First-principles data

| formula | symmetry | case | functional | remark | result |
|---|---|---|---|---|---|
| β-SiC | - | point defect Na_C, charge +2, 1 unpaired electron, Na relaxed off the site, no free-carrier scattering, 1e20 defects/cm³ | PBEsol (partly with r2SCAN force constants) + T-matrix and Boltzmann transport | the same calculation in r2SCAN missed its lab check on dopants that give free carriers; the defect's scattering is probably a little low; leaves out scattering by the defect's spin or reorientation; from a small supercell, whose images affect the defect strongly; rough, as an atom is too loosely held to be harmonic | phonon heat conductivity at a temperature of 200 K 224 W/(m·K); phonon heat conductivity at a temperature of 400 K 132 W/(m·K); phonon heat conductivity at a temperature of 600 K 97.3 W/(m·K) |
| N vacancy in the near-interface region of SiO2 on polar-face GaN | - | 0.7 Å into the GaN from interface 2, the N face, (000-1), of GaN against SiO2, at a site bonded to 3 Ga + 1 Si | HSE06 | one site in one model; the defect moves or rebonds away from this site | net spin magnetic moment in charge state +3 0.00 μ_B; closest Si···Ga approach across the vacancy at charge state +3 3.03 Å |
| β-Ga2O3 | - | point defect Be_Ga, on the Ga site with 4 O neighbours at a mean 1.84 Å, net spin 1 μB at charge 0 and 0 μB at charge -1 | HSE06 | such energies were too low in their lab check | vertical transition energy for radiative electron capture, initial charge state 0 1.41 eV; vertical optical transition energy for electron ionization at q = -1 4.15 eV |
| amorphous ternary oxide containing gallium and zinc in a mole ratio of 1 to 1 | - | O atom (bonded to 2 Ga and 1 Zn; 3.12 Å from the defect) at an O vacancy (charge +2; the missing O was bonded to 2 Ga and 2 Zn; nearest metals Ga at 2.2 Å, Zn at 2.4 Å, Zn at 2.5 Å, Ga at 2.6 Å and Ga at 3.2 Å) | r²SCAN | such values missed their lab check; a learned potential made the glass; the sign means little, as η is near 1 | electric quadrupole coupling constant C_Q of the O-17 nucleus -4.20 MHz; EFG asymmetry parameter η 0.97 |
| non-crystalline HfOF2 | - | reaction HfI3* + F* → Hf vacancy + HfFI3(g) at a top Hf atom (originally bonded to 6 F), 1.39 nm² cell | HSE06-D3(BJ)//r2SCAN+rVV10 | not checked against measurements; a state may be metastable; one site of one small amorphous model | etch product desorption energy 2.52 eV |
| reaction AlCpI2* → AlCpI* + I* on Al/Cu-terminated η2-CuAl(001) (axes b < c < a) | - | - | harmonic transition-state theory on RPBE//rev-vdW-DF2 | the barrier may be too low, as DFT didn't follow the whole path | log10 of the reaction probability per incident gas molecule at 300 °C 0.0 |
| gas-phase ion-pair formation e⁻ + ZrH(iPr)3 → ZrH(iPr)2⁺ (rearranged) + iPr⁻ + e⁻ | - | - | ωB97M-V//ωB97X-D3(BJ) | not checked against measurements | 0 K thermochemical limit for the reaction 8.24 eV |
| single Ag adatom at an A step (with a square microfacet) of Cu(111) | - | - | transition-state theory on r2SCAN+rVV10 | this method missed its lab check on barriers | step-down hop rate per path at 25 °C 1000 s⁻¹; step-down hop rate per path at 100 °C 70000 s⁻¹; step-down hop rate per path at 250 °C 8.5e+06 s⁻¹; step-down hop rate per path at 400 °C 1.2e+08 s⁻¹ |
| elementary step Rh(acac)3* → Rh(CH3C(O)CHC(CH2)O)(acac)2* + H* on Rh(211) with 0.6 CH3 nm⁻² preadsorbed | - | 1.78 nm² cell, acac: acetylacetonate | r2SCAN+rVV10//rev-vdW-DF2 | the same calculation in rev-vdW-DF2 missed its lab check on clean surfaces' barriers; the slab's lower magnetic state isn't used | activation energy (E_a) relative to the adsorbed reactant state 0.24 eV; transition-state energy relative to that on the clean surface, both referenced to the gas phase 0.02 eV |
| In+Gd co-substituted rocksalt AlN (cation-site fractions: 16.7% In, 16.7% Gd) | - | stress-free, one quasi-random Al32In8Gd8N48 cell | HSE06 on r2SCAN+rVV10 geometries | not checked against measurements; 4f levels left out | VBM relative to wurtzite, aligned at the anions 0.56 eV; CBO with respect to the wurtzite phase (anion-aligned, positive if higher than in wurtzite) 0.52 eV |
| HCO adsorbed on Ir(100) | - | - | optB88-vdW//rev-vdW-DF2 | the same calculation in rev-vdW-DF2 missed its lab check | formation energy relative to CH4(g), H2O(g) and H2(g) 0.74 eV |
| Al2O3 (amorphous) on In2O3(001) (bixbyite) | - | O atom (bonded to 3 Al at 1.82 to 1.97 Å; 3.2 Å from the defect's centre; 2.3 Å into the amorphous Al2O3 from the interface) at an O vacancy with added Cl (charge +1; 2.1 Å into the amorphous Al2O3 from the interface) in a stack | HSE06 | one small model of the interface; includes a wider rearrangement of the stack | IAO partial charge on O in the ground state -0.89 e |
| sulfur at the coincidence-lattice interface between the (001) faces of W and TiN | - | one solute atom per 0.80 nm², matched at 8:9 surface cells, rotated by 45°, TiN strained by -0.2% and -0.2% | PBEsol | not checked against measurements; an idealized interface, with no sites tried inside the TiN | impurity segregation energy from substitutional solution in bulk tungsten, energetically most favourable site (negative if bound) -3.36 eV |
| protolytic elimination of CH4 from SiF(CH3)3 + HF to form SiF2(CH3)2 in the gas phase | - | - | ωB97X-D3(BJ) | - | d(Si–F) of the new bond in the first product 1.60 Å; Mayer bond order of the first product's new silicon–fluorine bond 1.10; Hirshfeld charge q(Si) in the first product 0.52 e; distance between the newly bonded H and C atoms in the second product 1.10 Å; Mayer bond index for the H-C bond formed in the second product 1.00 |
| oxygen adatom on Si-terminated NbSi2(10-12) bearing 13.7 preadsorbed Si atoms per square nanometre | - | 1.53 nm² cell | RPBE//rev-vdW-DF2 | the same calculation in rev-vdW-DF2 missed its lab check on clean surfaces; the layer has a lower arrangement that the search missed | E_form using H2O gas and H2 gas as references -0.94 eV |
| Al(CH3CH(CH2)CH3)3 adsorbed on Al/Sc-terminated Al3Sc(111) precovered with 5.4 I per nm² | - | 2.03 nm² cell | r2SCAN+rVV10//rev-vdW-DF2 | the same calculation in rev-vdW-DF2 missed its lab check on clean surfaces; it binds differently on the clean surface | ΔΔE_ads vs. clean surface (positive = weaker binding) 0.78 eV |
| CH3CH2I* → C2H5* + I* on Mo(110) precovered with 5.3 Br/nm² | - | 1.12 nm² cell | harmonic transition-state theory on rev-vdW-DF2 | this method missed its lab check on clean surfaces' barriers; the layer rearranges into a higher form than its reference, and a lower one may exist | log10 of the rate constant of the forward reaction in s⁻¹ at 200 °C 8.7; log10 of the rate constant of the forward reaction in s⁻¹ at 300 °C 9.5; log10 of the rate constant of the forward reaction in s⁻¹ at 400 °C 10.0; log10(k_rev/s⁻¹) at 300 °C, per site at unit coverages -1.1 |
| HfZrO4 | Pc | Al_Zr–W_Hf complex, polar orthorhombic phase, Hf and Zr in alternate (001) planes, charge 0, spin 1/2, about C1 symmetry, nucleus: O with 1 W at 1.91 Å, 1 Hf at 2.23 Å and 1 Zr at 2.23 Å, 1.91 Å from the atom with the most spin | PBEsol on HSE06 geometries | - | isotropic hyperfine interaction with the oxygen-17 nucleus 2.11 MHz; electron–nuclear dipolar coupling constant T for ¹⁷O (A∥ = A_iso + 2T) -5.34 MHz; electric quadrupole interaction constant eQV_zz/h of O-17 2.79 MHz; spin-up minus spin-down electron count in the atom's Voronoi cell 0.037 electrons |
| gas-phase dissociative electron attachment e⁻ + Zr(vinyl)(NMe2)3 → Zr(NMe2)3⁻ + C2H3 | - | - | PBE0-D3(BJ)//ωB97X-D3(BJ) | not checked against measurements | 0 K thermochemical limit for the reaction 3.38 eV |
| surface reaction Cu(acac)2* -> Cu(CH3C(O)CHC(CH2)O)(acac)* + H* on CH3CH(CH2)CH3-precovered, Al-terminated θ-CuAl2(001) (1.6 CH3CH(CH2)CH3/nm²) | - | 1.83 nm² cell, acac: acetylacetonate | optB88-vdW//rev-vdW-DF2 | the same calculation in rev-vdW-DF2 missed its lab check on clean surfaces' barriers; the surface itself rearranges; counts from the reactant's rearranged layer | transition-state energy referenced to the vapor-phase reactant -4.40 eV |
| rocksalt MgO | - | Ga_Mg–Ti_Mg complex, in its lowest form at each charge | HSE06 | the pair may not be bound; the supercell may bias an open shell's anisotropy; not checked against measurements | lowest principal value of the defect elastic dipole, q = +2, Fermi energy at the valence-band maximum (expansion positive) 1.7 eV; intermediate principal value of the elastic dipole tensor (positive = expansive) for charge state +2, Fermi level at the VBM 3.6 eV; largest elastic dipole eigenvalue at charge +2, Fermi energy at the valence-band maximum (positive if the lattice expands) 4.2 eV |
| Ti diffusion along the (11-23)[1-100] symmetric tilt grain boundary in hcp Ru | - | - | PBEsol | the same calculation in r2SCAN missed its lab check | activation enthalpy of diffusion in the [1-100] direction, including any defect formation enthalpy 2.75 eV |
| the aqueous cleavage of the Si-N bond of Si(NHSiH3)(NH2)2-NH2 (a cluster model of silicon nitride) by H3PO4 with H3O⁺ | - | 3 further explicit waters, etchant at 1 mol/L, its parts already together, associative path | LC-ωPBE-D3(BJ)/SMD//B3LYP-D4 | this method missed its lab check | relative Gibbs energy of the pre-reactive complex (25 °C, separated reactants as zero) -44.1 kJ/mol; ΔG‡(TS1) vs. separated reactants (Si–O formation, 25 °C) -30.8 kJ/mol; Gibbs free energy of the first intermediate (adduct) relative to the separated reactants at 25 °C -102.3 kJ/mol; Gibbs free energy of the second intermediate (adduct) relative to the separated reactants at 25 °C -106.1 kJ/mol; ΔG_TS2 relative to the free reactants (Si-N breaking, T = 25 °C) -64.0 kJ/mol; Gibbs free energy change from the separated reactants to the product complex at 25 °C -169.5 kJ/mol |
| amorphous Si2N2O with 1.7 NH2, 3.4 OH and 3.4 NH per nm² | - | etch step (*NH)2(*O)SiF + HF(g) + NH3(g) → (*NH)(*O)SiF2 + *NH2 + NH3(g) (HF breaking the Si-N back bond, with NH3 as the proton's relay), at the Si that starts bonded to F at 1.59, O at 1.64, N at 1.69 and N at 1.71 Å, whose 1.71 Å bond breaks, 1.18 nm² cell | r2SCAN+rVV10 | this method missed its lab check on barriers; a higher saddle may lie on the way; a proton is already shared or passed in the adsorbed state; its edge-sharing tetrahedra may be unusually reactive; one patch of a glass that a learned potential made; one site of one small amorphous model; the surface is metastable, as it has a lower form | forward barrier from the adsorbed state 0.68 eV |
| bond scission of adsorbed ZnF2 that gives ZnF* and F* on platinum (111) | - | - | RPBE//rev-vdW-DF2 | - | activation energy (E_a) relative to the adsorbed reactant state 0.25 eV; transition-state energy referenced to the vapor-phase reactant -0.17 eV |
| interstitial O in the subsurface of Al-terminated RuAl(100) | - | the most weakly bound atom of an adsorbed layer of 9.8 O atoms/nm² (7 per cell), with the others left on the surface, most stable site up to 2.15 Å deep | RPBE on rescaled rev-vdW-DF2 geometries | the same calculation in rev-vdW-DF2 missed its lab check on pure metals; the layer reconstructs the surface, and other reconstructions may be lower; metastable, as a structure with a displaced host atom lies lower | E_rel with respect to O_ads 1.04 eV |
| cyclo[C(CH3)N(CH3)SiHN(CH3)] surface species on nickel (111) | - | - | optB88-vdW//rev-vdW-DF2 | the same calculation in rev-vdW-DF2 missed its lab check; some starts fell apart, so it may be short-lived | formation energy ΔE_f with respect to gaseous CH4, NH3, SiH4 and H2 2.38 eV |
| third transition state in the aqueous cleavage of the Si-O bond of SiF3-OAl(OH)2(H2O) (a cluster model of a silicate of Al) by HF with H3O⁺ | - | 3 further explicit waters, etchant at 1 mol/L, its parts already together, associative path; at this point: Si-O forms | B3LYP-D4/C-PCM | - | distance between the central Si and the leaving O 1.736 Å; imaginary frequency (absolute value) 79 cm^-1; interatomic distance r(Si-O) for the developing bond 3.010 Å; attack angle relative to the bond to the leaving group 71 degrees |
| reaction AlH(Cp)* → Al(Cp)* + H* on Al-terminated Ni2Al3(10-11) | - | - | rev-vdW-DF2 | - | length of the breaking Al-H bond in the transition state 2.69 Å; rigid-slab imaginary frequency at the first-order saddle point, given as a positive number 43 cm^-1; q_Bader(ads) at the TS -0.74 e; E_ZPE(TS) − E_ZPE(IS) 0.04 eV |
| V_Si near the polar-face nitrided SiO2–4H-SiC interface | - | 3.2 Å into the 4H-SiC from interface 1, the Si face, (0001), of 4H-SiC against nitrided SiO2, at a site bonded to 4 C | TASK | one site in one model; the defect moves or rebonds away from this site; its rebonding leaves an atom further out short of a bond; the same calculation in HSE06 missed its lab check | Fermi level above the 4H-SiC VBM at which charge states +2 and +1 have equal formation energy 0.73 eV |
| first transition state in the aqueous oxidation of the Si-Si bond of SiH2(OH)-SiH3 (a cluster model of silicon) by H2O2 with HCl | - | 3 further explicit waters, etchant at 1 mol/L, its parts already together, multistep oxidation; at this point: Si-O forms and H transfer | ωB97M-V/SMD//B3LYP-D4 | - | WBI of the Si–Si bond to the leaving group 0.98; charge of the central Si in Knizia's intrinsic atomic orbital scheme 0.81 e; IAO charge on the leaving Si 0.35 e; Wiberg bond index (WBI) for the incipient Si–O bond 0.11 |
| clean Al(111) | - | ordered monolayer of the carboxylic acid C5H10O2 (R-COOH → RCOO* + ½ H2, R = butyl), 4.84 molecules per nm², 1 per cell | BEEF-vdW on rev-vdW-DF2 geometries | not checked against measurements | Φ_bare 4.32 eV |